Computed values

the gas-phase reaction ZrCl3(NH2) → ZrCl3 + NH2 by a collision-limit estimate on ωB97M-V//PBE0-D3(BJ) (remark: not checked against measurements) => upper limit of log10 k∞ (k∞ in s⁻¹) at 200 °C -28.6, upper limit of log10 k∞ (k∞ in s⁻¹) at 300 °C -20.7, upper limit of log10 k∞ (k∞ in s⁻¹) at 400 °C -15.2
acid dissociation [Mg(NH₂OH)(H₂O)₅]²⁺ ⇌ [Mg(NH₂OH)(OH)(H₂O)₄]⁺ + H⁺ in water, ligand, in any protonation state: hydroxylamine by ωB97M-V/SMD//B3LYP-D4 with no outer waters and a literature proton hydration energy (remark: this method missed its lab check; the method's mean absolute error on like measurements is 4.1 log units) => pKa value at 25 °C 6.6, standard reaction free energy ΔG° at 25 °C 37.6 kJ mol⁻¹
dissociative (e,2e) reaction of gas-phase RuOF₂ leading to neutral RuOF and the F⁺ ion by r2SCAN-D4//ωB97X-D3(BJ) (remark: not checked against measurements; a ground state's spin is unsure) => 0 K thermochemical threshold energy 22.07 eV
alpha-aluminum oxide, Fe(Al), spin-polarized, total moment 4 μB at charge state +1 and 5 μB at charge state 0, not the lowest-energy structure but a metastable one at charge state +1 by HSE06 => (+/0) thermodynamic transition level above the valence band edge 1.02 eV, (+/0) thermodynamic transition level below the conduction band edge 7.09 eV
gas-phase DI channel e⁻ + CHI₂ → 2e⁻ + CI₂⁺ + H by ωB97M-V//ωB97X-D3(BJ) (remark: not checked against measurements) => 0 K thermochemical threshold energy 12.11 eV
Sn(NMe2)4 adsorbed on bare monoclinic HfO2(-111), molecular adsorption, coverage 0.76 nm⁻² by r2SCAN+rVV10 => net Bader charge of the adsorbate 0.05 e, adsorption-induced change in vacuum level, ΔE_vac -0.40 eV
bare copper(100), MoOCl4 adsorbed, 1.01 nm² supercell by transition-state theory on optB88-vdW//r2SCAN+rVV10 (remark: not checked against measurements; a structure isn't fully relaxed) => Arrhenius desorption activation energy of the intact molecule at 250 °C 2.79 eV, log10 of the first-order rate constant for molecular desorption in s⁻¹ at 150 °C -15.8, log10 of the first-order rate constant for molecular desorption in s⁻¹ at 250 °C -9.5, log10 of the first-order rate constant for molecular desorption in s⁻¹ at 350 °C -5.2, log10 of the first-order rate constant for molecular desorption in s⁻¹ at 450 °C -2.1
adsorbed layer of C atoms on W(110), surface cell area 1.14 nm² by r2SCAN+rVV10//rev-vdW-DF2 (remark: the surface itself rearranges) => mean reaction energy per adsorbate for forming the adlayer from CH₄(g) and H₂(g), at 7.0 nm⁻² 0.88 eV, mean reaction energy per adsorbate for forming the adlayer from CH₄(g) and H₂(g), at 10.5 nm⁻² 1.10 eV, mean reaction energy per adsorbate for forming the adlayer from CH₄(g) and H₂(g), at 12.3 nm⁻² 1.24 eV, mean reaction energy per adsorbate for forming the adlayer from CH₄(g) and H₂(g), at 13.2 nm⁻² 1.28 eV
amorphous oxide with a metal composition of In:Ga:Zn = 3:1:1, mean spectrum of 32 random O atoms, pristine structure, 1 eV smearing, energy scale set by matching the ZnO peak to experiment by r2SCAN with half a core hole (remark: such values missed their lab check; a learned potential made the glass) => O K-edge onset energy (σ = 0.25 Mb) 531.58 eV, spectral centroid Ec of the oxygen K-edge absorption in the range 528 to 548 eV 538.60 eV, O K-edge XANES peak energy (peak 1 of 2) 533.9 eV, energy position of oxygen K-edge XANES peak 2 of 2 538.0 eV
palladium monosilicide (PdSi) (Pnma, orthorhombic), Si randomly substituted for Pd, 6.2 defects per 100 lattice sites, i.e. 12% of the Pd sublattice, static lattice, directionally averaged by LDA + Kubo-Greenwood on PBEsol geometries (remark: not checked against measurements; a cell changed shape, which a film might not allow) => residual electrical resistivity 106 uOhm cm, specific residual resistivity of the defects ρ0/c 17 μΩ cm per % of sites
pristine (100) face of TiN, ordered monolayer of the phosphonic acid C6H7O3P (R-PO(OH)2 → RPO3* + H2, R = phenyl) by BEEF-vdW on rev-vdW-DF2 geometries (remark: not checked against measurements; a small difference, which magnifies errors) => reaction energy per additional molecule as coverage goes from 3.20 to 3.74 nm⁻² (negative if favourable) 0.3 eV, reaction energy per additional molecule as coverage goes from 3.74 to 4.48 nm⁻² (negative if favourable) -2.2 eV
bcc Mo(110) / Pd3Si-terminated Fe2P-type Pd2Si(0001) junction, stack given from the bottom upwards, 21:4 matched surface cells, coherency strain up to 1.6%, azimuthal misorientation 14° between successive crystals' close-packed rows by r2SCAN (remark: an idealized interface) => interlayer distance, lower Mo to upper Pd₂Si 2.24 Å, minimum Mo-Si interatomic distance, lower Mo to upper Pd₂Si 2.44 Å, minimum Mo-Pd interatomic distance, lower Mo to upper Pd₂Si 2.57 Å
isolated neutral V–Zn diatomic system, lowest-energy state found, separate α and β spatial orbitals by scalar-relativistic Hartree-Fock (remark: unlike r2SCAN's) => Nα − Nβ at R = 0.5 Å 5, Nα − Nβ at R = 0.6 Å 5, Nα − Nβ at R = 1 Å 5
a-SiO₂ surface with OH coverage of 4.1 nm⁻², etch step (*O)2SiCl2 + HCl(g) → (*O)SiCl3 + *OH (HCl breaking the Si-O back bond; once the site has reacted with 1 HCl), at the Si atom initially bonded to two O (1.60, 1.61 Å) and two Cl (2.03, 2.04 Å), 1.61 Å bond cleaved, 1.45 nm² surface cell by HSE06-D3(BJ)//r2SCAN+rVV10 (remark: one patch of a glass that a learned potential made; one site of one small amorphous model; the surface is metastable, as it has a lower form) => computed gap between the highest occupied and lowest unoccupied levels of the thin slab before reaction, including surface states 7.42 eV, slab valence band maximum (VBM) including surface states, relative to vacuum, before reaction -8.92 eV, LUMO level of the slab before the etch step (E_vac = 0) -1.50 eV, computed band gap of the thin slab at the transition state, including surface states 6.34 eV, computed energy gap Eg of the thin slab with its surface states after reaction, before product desorption 7.47 eV
tantalum(V) nitride (Ta₃N₅) (Cmcm, orthorhombic), Ru(Ta), occupying 8f with 6 N neighbours averaging 2.09 Å, pure elements as chemical-potential references by HSE06 (remark: a hybrid suits this metal reservoir poorly; not checked against measurements) => ΔHf (EF = E_VBM + Eg/2) 6.08 eV, equilibrium charge state for a mid-gap Fermi level 0.00 e, formation energy E_f of the defect with charge +3 for a Fermi level at the top of the valence band 3.49 eV, formation energy E_f of the defect with charge 0 for a Fermi level at the top of the valence band 6.08 eV, formation energy E_f of the defect with charge -1 for a Fermi level at the top of the valence band 7.31 eV, formation energy E_f of the defect with charge -2 for a Fermi level at the top of the valence band 8.85 eV
bixbyite In2O3 (Ia-3), Cu on In's site, charge -1, spin 1/2, on the In site with 6 O at a mean 2.19 Å, about C2 symmetry, nucleus: In with 6 O at 2.11 to 2.22 Å, 3.4 Å from the atom with the most spin, mean of 2 alike by r2SCAN on HSE06 geometries (remark: the isotropic part lacks core polarization) => isotropic hyperfine coupling constant a_iso for ¹¹⁵In -18.8 MHz, ¹¹⁵In dipolar hyperfine coupling T (A∥ = A_iso + 2T) 0.30 MHz
grain boundary diffusion of C along the Σ5 (310)[001] symmetric tilt grain boundary in fcc Ag by r2SCAN (remark: this method missed its lab check) => segregation energy relative to the most stable site in bulk Ag (negative = favourable) -0.55 eV
aqueous conversion of [Ni(C6H4O2)(OH)(H2O)3]⁻ (octahedral, triplet, ligand bound by 2 phenolic O) to [Ni(C6H4O2)(OH)(H2O)2]⁻ (square pyramidal, triplet, ligand bound by 2 phenolic O), balanced by liquid water; ligand, in any protonation state: catecholate by r2SCAN-D4/SMD//B3LYP-D4 with no outer waters (remark: not checked against measurements) => standard Gibbs energy change (ΔG°, 25 °C) 7.6 kJ mol⁻¹
amorphous InGaZnO₄ with a low mass density of 5.24 g cm⁻³, In atom (bonded to 4 O and 1 H; to 5 O without the defect; 1.90 Å from the defect) at an O vacancy holding one H (charge +1; as H on metal; the missing O was bonded to 2 In and 1 Ga; nearest metals In at 2.0 Å, Ga at 2.0 Å, In at 2.1 Å, Ga at 3.0 Å and In at 3.5 Å) by r2SCAN (remark: such values missed their lab check, which had only other elements; a learned potential made the glass) => indium-115 quadrupolar coupling C_Q 284 MHz, asymmetry parameter of the nuclear quadrupole interaction 0.28
product complex of the gas-phase reaction RuCp2 + Si(NH2)4 → Ru(NHSi(NH2)3)Cp + CpH, singlet; second reactant: a molecular model of an amino group; surface modeled: silicon nitride by PBE0-D3(BJ)//ωB97X-D3(BJ) (remark: not checked against measurements) => H(298 K) − ΣH(free reactants, 298 K) 148.9 kJ mol⁻¹
reactant complex of the gas-phase reaction Si(CH3)3(N(CH3)2) + Si(O)(OSiH3)2 → Si(CH3)3(OSi(OSiH3)2(N(CH3)2)), singlet; second reactant: a molecular model of a silanone, which is an Si=O; surface modeled: silica by PBE0-D3(BJ)//ωB97X-D3(BJ) (remark: not checked against measurements) => H(298 K) − ΣH(free reactants, 298 K) -175.5 kJ mol⁻¹
wurtzite AlN, Bi on Al's site, neutral, 1e20 defects/cm³, averaged over directions by HSE06 (partly with r2SCAN force constants) + T-matrix and Boltzmann transport (remark: the same calculation in r2SCAN missed its lab check) => thermal conductivity (lattice part, 200 K) 112 W/m·K, thermal conductivity (lattice part, 400 K) 81.8 W/m·K, thermal conductivity (lattice part, 600 K) 63.1 W/m·K
the aqueous cleavage of the Si-N bond of Si(NHSiH3)F2-NHSiH3 (a cluster model of silicon nitride) by HF with H3O⁺, 3 further explicit waters, etchant at 1 mol/L, its parts already together, associative path by r2SCAN-D4/SMD//B3LYP-D4 (remark: this method missed its lab check; a structure keeps a stray imaginary mode) => G(TS1) − G(separated reactants) for Si–F bond formation with H transfer at 25 °C 38.8 kJ mol⁻¹
substitutional N at the O site in a-InGaZnO with In:Ga:Zn = 2:1:1, at an O site with original bond lengths of 1.83 and 1.84 Å (Ga–O) and 2.03 Å (Zn–O), EF at the CBM, relative to ½N₂ and ½O₂ by HSE06 (remark: a learned potential made the glass; not checked against measurements, and a related check on crystals missed; one site in one model) => formation energy in charge state +1 5.44 eV, formation energy in charge state -1 3.90 eV
a-HfO₂/a-Al₂O₃ interface with a nearby oxygen vacancy, a-Al₂O₃ side, 1.0 Å from interface 2, local coordination 2 Al + 1 Hf by r2SCAN (remark: one site in one model; shallow levels aren't counted; a lower structure may be missing) => lowest-formation-energy charge state with the Fermi level at the valence band edge of amorphous HfO₂ 2 e, stable charge state at the CBM of amorphous HfO₂ 0.00 e
the gas-phase dissociation BMe → B + CH3 by B2GP-PLYP-D3(BJ)//ωB97X-D3(BJ) (remark: not checked against measurements) => D_0 3.84 eV
Ti(CH3)CpCl2 adsorbed on Al-terminated γ-TiAl(110) by r2SCAN+rVV10//rev-vdW-DF2 (remark: the same calculation in rev-vdW-DF2 missed its lab check; the slab's lower magnetic state isn't used) => formation energy relative to Ti(s), CH₄(g), HCl(g) and H₂(g) 2.29 eV
reaction CO* → C* + O* on Si-terminated tetragonal MoSi2(112) by harmonic transition-state theory on optB88-vdW//rev-vdW-DF2 (remark: the same calculation in rev-vdW-DF2 missed its lab check on barriers; the surface itself rearranges) => log10 of the rate constant of the forward reaction in s⁻¹ at 200 °C 4.6, log10 of the rate constant of the forward reaction in s⁻¹ at 300 °C 5.9, log10 of the rate constant of the forward reaction in s⁻¹ at 400 °C 6.8, log₁₀(k_−1/s⁻¹), reverse step, per site with θ = 1 for each reacting adsorbate, T = 300 °C 0.7, log10 of the reactive uptake coefficient per gas-surface collision at T = 300 °C -4.1
otherwise hydrogen-covered (0001) face of 4H-SiC with bilayer steps, reaction SiHCl(g) → SiHCl* (addition to dangling bonds; the Si atom bridges the two sites) at two neighbouring atoms of a step's edge (bare C and bare C), 2.62 nm² surface cell by r2SCAN+rVV10 (remark: one of the step's bonds has already formed) => ΔE_ZPE of adsorption, prior to reaction 0.14 eV
elementary step SiHI* + * → SiH* + I* on NbSi₂(101̄2) with Si termination by harmonic transition-state theory on RPBE//rev-vdW-DF2 (remark: the saddle is mainly another motion than the bond's breaking) => log10 of the rate constant of the forward reaction in s⁻¹ at 200 °C 6.1, log10 of the rate constant of the forward reaction in s⁻¹ at 300 °C 7.3, log10 of the rate constant of the forward reaction in s⁻¹ at 400 °C 8.1, log₁₀(k_−1/s⁻¹), reverse step, per site with θ = 1 for each reacting adsorbate, T = 300 °C 2.1
hydroxylated cubic bixbyite Y₂O₃(111) with 3.1 bridging OH groups per nm², reaction O-H* + HfCl4 → O-HfCl3* + HCl (first ligand exchange), 1.94 nm² surface cell by HSE06-D3(BJ)//r2SCAN+rVV10 (remark: not checked against measurements; other bonds change too) => ΔE_rxn from the separated reactants to the separated products -1.88 eV, reaction energy from separated reactants to adsorbed products, before desorption -2.32 eV, energy cost of desorbing the gaseous product from the surface 0.44 eV
gaseous AlCl2, name: aluminium dichloride by ωB97M-V//ωB97X-D3(BJ) (remark: not checked against measurements) => first vertical ionization energy 8.71 eV, vertical electron affinity (VEA) 1.89 eV, electron affinity (adiabatic) 2.43 eV, VDE (anion) 2.90 eV